Calculated properties

## ordered Hf$_{0.5}$Ti$_{0.5}$Br$_{3}$ (P$\bar{3}$1m)
r2SCAN+D3(BJ) results
formation energy: -1.70 eV per atom

## In2Al2AsSb3 (P3m1)
PBEsol results
volume: 30.3 Å³ per atom

## ordered K$_{0.2}$Na$_{0.8}$I (Immm)
r2SCAN results
harmonic mean of the directional hole effective masses: 0.906 m_0

## NbFe$_{2}$Te$_{3}$ (P2$_{1}$/m), free-standing 2D crystal, 1L
LDA results
near-Fermi-level density of states (DOS, window half-width ≈ 0.2 eV): 0.480 states/eV per atom
spin polarisation near the Fermi level: -22.75 %
maximum spin magnetic moment on a single atom: 2.399 μ_B

## NiSe$_{2}$V$_{2}$O$_{10}$ (P$\bar{1}$), neutral missing selenium atom (Va$_\text{Se}$), periodic cell with 30 atoms
HSE06 results
calculated maximum bandgap in the neighbourhood of the Fermi energy: 1.327 eV
calculated energy separation between the highest filled and lowest empty states: 1.327 eV
M$_{tot}$ per cell: 2 μ_B
maximum spin magnetic moment on a single atom: 1.482 μ_B

## Ta2VO6 (P42/mnm), Sc substituting for V, 1 in 4
HSE06 results
remark: not the ground state; doubtful
M$_{tot}$ per cell: 10 μ_B

## InAl4PSb4 (I-4), (100) surface, 14.4 Å film
PBEsol results
calculated E$_{g}$: 0.54 eV

## CrSeBr (Pmmn), free-standing 2D crystal, thickness of 2 layers
TASK results
magnetic moment per atom: 1.00 Bohr magnetons per atom

## Sc$_{2}$MnPt$_{9}$ (P4/mmm), neutral oxygen interstitial (O$_\text{i}$), periodic cell with 24 atoms
PBEsol results
near-Fermi-level density of states (DOS, window half-width ≈ 0.4 eV): 0.675 states/eV per atom
spin polarisation near the Fermi level: 13.13 %
M$_{tot}$ per cell: 8.435 μ_B
maximum spin magnetic moment on a single atom: 3.751 μ_B

## LaYIrGa, (010)-oriented slab, film thickness ~10 Å, plane indexed on the ordered lattice, Sn replacing the outermost Ga atoms
HSE06 results
work function Φ: 3.12 eV

## pyrite-type PdSe$_{2}$, germanium at the palladium position (GePd), on 1 of 8 sublattice sites
r2SCAN+SOC results
remark: doubtful: it includes the strain energy of another functional's geometry
substitution energy E$_{sub}$: 1.08 eV

## MgCd4S3Se2 (R3m), (11-20) surface, 6.3 Å film
PBEsol results
EA: 3.98 eV

## Mo$_{5}$S$_{7}$SeTe$_{2}$, iodine at the tellurium position (ITe) (site 2 of 2) in a sheet, 16.7% I doping
HSE06 results
remark: doubtful
ionization energy: 4.91 eV

## monoclinic WP$_{2}$, tin at the phosphorus position (SnP) (8-fold site), on 1 of 24 sublattice sites
r2SCAN+SOC results
remark: doubtful: it includes the strain energy of another functional's geometry
substitution energy E$_{sub}$: 1.75 eV

## HfZr2SnS8 (P3m1), Cl substituting for S (site 1 of 8), 1 in 24
r2SCAN+D3(BJ) results
calculated maximum bandgap in the neighbourhood of the Fermi energy: 0.973 eV
calculated energy separation between the highest filled and lowest empty states: 0.000 eV

## CaCoCuGe2 (I-4m2)
vdW-DF-cx results
near-Fermi-level density of states (DOS, window half-width ≈ 0.4 eV): 0.686 states/eV per atom
spin polarisation near the Fermi level: -9.56 %
maximum spin magnetic moment on a single atom: 0.348 μ_B

## Ga$_{2}$Al$_{2}$As$_{3}$Sb (Cmm2), neutral missing arsenic atom (VAs) (site 2 of 2), 32-atom cell, chemical potentials of the pure elements
r2SCAN+SOC results
remark: doubtful: it includes the strain energy of another functional's geometry
E$_{form}$: 3.66 eV

## CaMg4Ag2 (P42/mnm), (001) surface, 6.8 Å film
PET-OMAD-S (machine-learned potential) results
surface energy: 0.81 J/m²

## Cd$_{5}$HgSe$_{5}$Te (Cm)
PBEsol+D3 results
calculated energy separation between the highest filled and lowest empty states: 0.053 eV

## Ag5Al, (10-10) film, about 9 Å thick ({11-20} on the underlying hexagonal axes), with Au for the outermost Ag
PBEsol results
calculated E$_{g}$: 0.00 eV

## Zr2Ti4MoN7 (C2/m), (001) surface, 13.5 Å film
AM05 results
remark: doubtful: it includes the strain energy of another functional's geometry
surface energy: 2.05 J/m²

## Zr$_{4}$Sn$_{2}$CN (11$\bar{2}$0) surface (P$\bar{3}$m1), 8.3 Å thick layer
PBEsol results
surface energy: 1.90 J/m²

## Ga5Al3AsSb7 (Pmm2), neutral Ga-on-Al antisite (site 3 of 3), 32-atom cell, from the pure elements
PET-MAD-S 1.6 (machine-learned potential) results
E$_{form}$: 0.19 eV

## VCr$_{2}$AlB$_{4}$ (Pmmm), neutral oxygen interstitial (O$_\text{i}$), 32-atom cell, chemical potentials of the pure elements
LDA results
remark: doubtful: it includes the strain energy of another functional's geometry
E$_{form}$: -2.37 eV